First-principles data

When a surface Mo atom (bonded to 10 Mo, and to O of the adsorbate; 0.1 Å above the adsorbate-free surface's top heavy atom; one of 6 alike) beside intact adsorbed RuO4 on adsorbate-free Mo (110) facet (coverage 0.89 × 10¹⁴ cm⁻²) is calculated with r2SCAN on r2SCAN+rVV10 geometries (remark: partly dissociated, with a bond stretched by over 18%; at best metastable, as a reacted form is lower), the Mo Bader charge (ground state) is 0.25 e, the QTAIM charge of Mo in the presence of the core hole, including the hole's charge is -0.18 e and the max–min spread in initial-state Mo 3d5/2 chemical shifts among like atoms is 0.15 eV.
When a Mo atom (bonded to 2 O at 2.16 to 2.47 Å and 9 Mo at 2.60 to 3.17 Å; in the electrode's outer plane) in a stack of Mo(110)/monoclinic HfO2(010)/Mo(110) with an excess of 5.6 O atoms nm⁻² is calculated with r2SCAN (remark: one small model of the interface), the Mo Bader charge (ground state) is 0.39 e.
We ran r2SCAN on an interstitial Mo atom in a-SiO2 with an OH:Si ratio of 1:6 (net charge +1, mean of per-cell minimum-energy sites) (remark: the glass is a bond-switching model) and found that its net Bader charge of Mo is 1.76 e and its total magnetisation is 3 μB.
We ran r2SCAN on r2SCAN+rVV10 geometries on a Mo atom (in Cl2H2MoO2; bonded to 2 O and 2 Cl, and to O of the surface) of the adsorbed product of the step O-MoCl3(OH)* + H2O → O-MoCl2(OH)2* + HCl (earlier: MoCl5 binds at O-H and loses Cl as HCl, then H2O replaces the grafted group's Cl with OH, releasing HCl) on OH-terminated α-cristobalite SiO2(101) bearing 4.9 single Si–OH groups per square nanometer (coverage 0.61 × 10¹⁴ cm⁻²) (remark: the product may have lower forms) and found that its Mo Bader charge (ground state) is 2.41 e, its QTAIM charge of Mo in the presence of the core hole, including the hole's charge is 2.15 e, its local spin moment ms(Mo) in the ground state is 0.84 μB, its Mo atomic spin moment (core-hole state) is 0.78 μB and its Bader electrons gained by the adsorbate upon core-hole creation (overestimates the charge transfer) is 0.39.
We ran r2SCAN on interstitially incorporated Mo in amorphous Ir45Ta55 (seeded in the largest open-volume sites and relaxed, site-averaged) (remark: a learned potential made the glass) and found that its net Bader charge on Mo at the saddle point of the lowest-barrier jump is 0.08 e, its QTAIM atomic volume of Mo at the saddle point of the hop with the smallest migration barrier is 16.1 Å^3, its magnetic moment of Mo at the easiest hop's saddle is 0.0 μB and its minimum Mo–neighbour separation at the saddle point of the most facile hop is 2.52 Å.
We ran r2SCAN on an extra Mo atom in amorphous Zr2Al2O7 (charge 0, mean over cells' lowest sites) (remark: a learned potential made the glass) and found that its net Bader charge of Mo is 0.85 e and its total magnetisation is 0 μB.
When interstitially incorporated Mo in amorphous SiO2 (in charge state 0, mean value across supercells) is calculated with r2SCAN (remark: a learned potential made the glass), the q_Bader(Mo) at the starting point of migration is 1.01 e, the total magnetic moment in the initial state of migration is 4 μB, the closest-atom distance from Mo at the starting site for migration is 1.97 Å and the E_strain(IS) of the amorphous host, migration is 5.77 eV.
When an extra Mo atom in amorphous Al2O3 (charge +4, mean over cells' lowest sites) is calculated with r2SCAN (remark: a learned potential made the glass), the net Bader charge of Mo is 2.26 e and the total magnetisation is 2 μB.
When a Mo atom (in Cl4Mo; bonded to 4 Cl, and to Ru of the surface) of the adsorbed product of the step MoCl5 → MoCl4* + Cl* on adsorbate-free Ru (0001) facet (coverage 0.99 × 10¹⁴ cm⁻²) is calculated with r2SCAN on r2SCAN+rVV10 geometries (remark: the product may have lower forms), the Mo Bader charge (ground state) is 1.33 e, the QTAIM charge of Mo in the presence of the core hole, including the hole's charge is 0.92 e, the local spin moment ms(Mo) in the ground state is 1.11 μB, the Mo atomic spin moment (core-hole state) is 0.00 μB and the Bader electrons gained by the adsorbate upon core-hole creation (overestimates the charge transfer) is 1.25.
When an extra Mo atom in amorphous Ta2O5 (charge 0, mean over cells' lowest sites) is calculated with r2SCAN (remark: a learned potential made the glass), the net Bader charge of Mo is 1.24 e and the total magnetisation is 0.7 μB.
We ran r2SCAN on Mo_W in a-W64B20N16 (sample mean, one value per site) (remark: a learned potential made the glass) and found that its net Bader charge of Mo is 0.63 e, its V_Bader(Mo) is 13.5 Å^3, its atomic magnetic moment of Mo is 0.0 μB and its d_min(Mo–X), X = any neighbouring atom is 2.11 Å.
When a Mo atom (bonded to 6 F, and to O of the surface) of intact adsorbed MoF6 on non-crystalline HfO2 carrying 6.7 OH per nm² of surface (coverage 0.84 × 10¹⁴ cm⁻²) is calculated with r2SCAN on r2SCAN+rVV10 geometries (remark: one small patch, and a learned potential made the glass; partly dissociated, with a bond stretched by over 18%; a bond of the surface opens; less sure, as electrons probably drifted into a level that the hole pulls down), the QTAIM charge of Mo in the presence of the core hole, including the hole's charge is 2.74 e and the Bader electrons gained by the adsorbate upon core-hole creation (overestimates the charge transfer) is 0.62.
We ran r2SCAN on r2SCAN+rVV10 geometries on a Mo atom (in ClMoO2; bonded to 2 O and Cl, and to N of the surface) of the adsorbed product of the step N-H* + MoO2Cl2 → N-MoO2Cl* + HCl on Si(100)-(2×1):H,NH2 with one of each on every dimer and all NH2 along the same edge of the row (coverage 0.85 × 10¹⁴ cm⁻²) (remark: the product may have lower forms) and found that its Mo Bader charge (ground state) is 2.45 e.
We ran r2SCAN+rVV10 on isolated Mo atom on defective free-standing ML 1T-PtSe2 (one V_Se, upper Se sublayer) (relaxed adsorption configuration, approached from below) and found that its net Bader charge of Mo is 0.74 e and its minimum Mo–Se distance is 2.56 Å.
When Mo_Ta in a-Ta75Si25 (sample mean, one value per site) is calculated with r2SCAN (remark: a learned potential made the glass), the net Bader charge of Mo is -0.33 e, the V_Bader(Mo) is 17.2 Å^3, the atomic magnetic moment of Mo is 0.0 μB and the d_min(Mo–X), X = any neighbouring atom is 2.45 Å.
When the vacancy-O pair (VMo–OS) in 2H-MoS2 [P63/mmc] (2H polytype, at the measured lattice, charge -2, atom: Mo with 1 O at 1.91 Å and 5 S at 2.35 to 2.45 Å, 1.9 Å from the defect) is calculated with r2SCAN, the net Bader charge on Mo in the ground state is 1.57 e and the change in Mo Bader charge relative to the perfect crystal is 0.31 e.
When Mo dissolved interstitially in a-SiCN:H with 39% H (net charge +2, mean of per-cell minimum-energy sites) is calculated with r2SCAN (remark: the glass is a bond-switching model), the net Bader charge of Mo is 1.30 e and the total magnetisation is 1.5 μB.
We ran r2SCAN on r2SCAN+rVV10 geometries on a Mo atom (in Cl2MoO2; bonded to 2 Cl and 2 O, and to 3 Al of the surface) of reacted MoO2Cl2 (split into ClMo (on Al), 2 × O (on Al) and Cl (on Al)) on adsorbate-free Al (111) facet (coverage 0.91 × 10¹⁴ cm⁻²) (remark: other products may be lower) and found that its Mo Bader charge (ground state) is -0.30 e, its QTAIM charge of Mo in the presence of the core hole, including the hole's charge is -0.51 e and its Bader electrons gained by the adsorbate upon core-hole creation (overestimates the charge transfer) is 1.11.
When a Mo atom (in ClMoO2; bonded to 2 O and Cl, and to 2 N of the surface) of the adsorbed product of the step N-H* + MoO2Cl2 → N-MoO2Cl* + HCl on GaN(10-10) with one NH2 on each surface Ga atom and one H on each surface N atom (coverage 1.01 × 10¹⁴ cm⁻²) is calculated with r2SCAN on r2SCAN+rVV10 geometries (remark: the product may have lower forms; less sure, as electrons probably drifted into a level that the hole pulls down), the QTAIM charge of Mo in the presence of the core hole, including the hole's charge is 2.17 e and the Bader electrons gained by the adsorbate upon core-hole creation (overestimates the charge transfer) is 0.62.
When one molybdenum atom on free-standing monolayer 1H-WS2 with a vacancy of one tungsten and three of its sulfur neighbours (cut from the upper face) (adatom arriving from the upper side, at its relaxed position) is calculated with r2SCAN+rVV10, the net Bader charge of Mo is 0.92 e, the Mo magnetic moment (Hirshfeld) is 0.00 μB, the total magnetisation is 0 μB, the minimum Mo–S distance is 2.38 Å and the minimum Mo–W distance is 2.62 Å.
We ran r2SCAN on r2SCAN+rVV10 geometries on a Mo atom (bonded to 6 F, and to O of the surface) of intact adsorbed MoF6 on non-crystalline Al2O3 carrying 7.2 OH per nm² of surface (coverage 0.90 × 10¹⁴ cm⁻²) (remark: one small patch, and a learned potential made the glass; the surface is metastable, as it has a lower form; includes a rearrangement of the slab; at best metastable, as a reacted form is lower; a bond of the surface opens) and found that its Mo Bader charge (ground state) is 3.09 e.
We ran r2SCAN on r2SCAN+rVV10 geometries on a Mo atom (in F4H3MoN2; bonded to 4 F and N, and to N of the surface) of the adsorbed product of the step N-MoF5* + N2H4 → N-MoF4(NHNH2)* + HF (earlier: MoF6 binds at N-H and loses F as HF) on (0001)-oriented β-Si3N4 with surface concentrations of 6.0 × 10¹⁴ NH2/cm² and 6.0 × 10¹⁴ NH/cm² (coverage 0.67 × 10¹⁴ cm⁻²) (remark: the product may have lower forms; less sure, as electrons probably drifted into a level that the hole pulls down) and found that its QTAIM charge of Mo in the presence of the core hole, including the hole's charge is 2.37 e and its Bader electrons gained by the adsorbate upon core-hole creation (overestimates the charge transfer) is 0.62.
We ran r2SCAN on interstitially incorporated Mo in amorphous Ti42Si8N50 (seeded in the largest open-volume sites and relaxed, site-averaged) (remark: a learned potential made the glass) and found that its Bader charge of Mo at rest is 0.82 e, its Bader atomic volume of Mo in the relaxed resting position is 15.8 Å^3, its local moment on the Mo atom at its resting site is 0.0 μB and its equilibrium distance between Mo and the closest atom is 2.06 Å.
When interstitially incorporated Mo in amorphous TaC (seeded in the largest open-volume sites and relaxed, site-averaged) is calculated with r2SCAN (remark: a learned potential made the glass), the net Bader charge on Mo at the saddle point of the lowest-barrier jump is 0.77 e, the QTAIM atomic volume of Mo at the saddle point of the hop with the smallest migration barrier is 14.9 Å^3, the magnetic moment of Mo at the easiest hop's saddle is 0.0 μB and the minimum Mo–neighbour separation at the saddle point of the most facile hop is 2.06 Å.
We ran r2SCAN on r2SCAN+rVV10 geometries on a Mo atom (bonded to 2 O and 2 Cl, and to 3 Co and 2 Si of the surface) of intact adsorbed MoO2Cl2 on Si-terminated bare CoSi2(111) surface (outermost trilayer Si-Co-Si) (coverage 0.91 × 10¹⁴ cm⁻²) (remark: partly dissociated, with a bond stretched by over 18%) and found that its Mo Bader charge (ground state) is 1.30 e, its QTAIM charge of Mo in the presence of the core hole, including the hole's charge is 0.80 e and its Bader electrons gained by the adsorbate upon core-hole creation (overestimates the charge transfer) is 1.36.
When one Mo atom on a free-standing 1H-MoSe2 monolayer with an Se tetravacancy, two adjacent sites vacant in both the top and bottom faces (adatom at its binding site) is calculated with r2SCAN+rVV10, the net Bader charge of Mo is 0.55 e, the Mo magnetic moment (Hirshfeld) is 0.29 μB, the total magnetisation is 0 μB, the d_min(Mo-Mo) is 2.44 Å and the minimum Mo–Se distance is 2.50 Å.
We ran r2SCAN on r2SCAN+rVV10 geometries on a Mo atom (in ClMoO2; bonded to 2 O and Cl, and to 2 O of the surface) of the adsorbed product of the step O-H* + MoO2Cl2 → O-MoO2Cl* + HCl on hydroxylated (0001) surface of wurtzite ZnO with 5.6 bridging OH groups per nm² (coverage 0.92 × 10¹⁴ cm⁻²) (remark: the slab has an unscreened polarization field; the product may have lower forms) and found that its Mo Bader charge (ground state) is 2.64 e.
We ran r2SCAN on r2SCAN+rVV10 geometries on a Mo atom (in ClMo; bonded to Cl, and to 4 W of the surface) of the adsorbed product of the step MoCl3* → MoCl2* + Cl* (earlier: MoCl5 dissociates at its bond to Cl, then the fragment gives Cl to the face) on adsorbate-free W (110) facet (coverage 0.88 × 10¹⁴ cm⁻²) (remark: one Cl had left the Mo atom beforehand, which the equation doesn't show; the product may have lower forms) and found that its Mo Bader charge (ground state) is 0.10 e, its QTAIM charge of Mo in the presence of the core hole, including the hole's charge is -0.23 e and its Bader electrons gained by the adsorbate upon core-hole creation (overestimates the charge transfer) is 1.31.
We ran r2SCAN on r2SCAN+rVV10 geometries on a Mo atom (in ClMoO2; bonded to 2 O and Cl, and to 3 O of the surface) of the adsorbed product of the step MoO2Cl2 → MoO2Cl* + Cl* on pristine (110) facet of rutile-type SnO2 (coverage 0.78 × 10¹⁴ cm⁻²) (remark: the product may have lower forms) and found that its Mo Bader charge (ground state) is 2.65 e.
We ran r2SCAN on interstitially incorporated Mo in amorphous Ni55W45 (seeded in the largest open-volume sites and relaxed, site-averaged) (remark: a learned potential made the glass) and found that its net Bader charge on Mo at the saddle point of the lowest-barrier jump is 0.32 e, its QTAIM atomic volume of Mo at the saddle point of the hop with the smallest migration barrier is 14.2 Å^3, its magnetic moment of Mo at the easiest hop's saddle is 0.0 μB and its minimum Mo–neighbour separation at the saddle point of the most facile hop is 2.38 Å.
When single Mo adatom on a free-standing pristine GaS monolayer (adatom at its binding site) is calculated with r2SCAN+rVV10, the net Bader charge of Mo is 0.36 e, the Mo magnetic moment (Hirshfeld) is 5.09 μB, the total magnetisation is 6 μB and the minimum Mo–S distance is 2.85 Å.
We ran r2SCAN on r2SCAN+rVV10 geometries on a Mo atom (bonded to 6 F, and to O of the surface) of intact adsorbed MoF6 on non-crystalline InGaZnO4 carrying 6.9 OH per nm² of surface (coverage 0.86 × 10¹⁴ cm⁻²) (remark: one small patch, and a learned potential made the glass; the surface is metastable, as it has a lower form; at best metastable, as a reacted form is lower; a bond of the surface opens) and found that its Mo Bader charge (ground state) is 3.07 e.